According to DFT-PBEsol, Mn4Pd4BiSb3 (space group P-43m, #215) has a lowest optical phonon at the zone centre (negative if imaginary) of 72.19 cm⁻¹.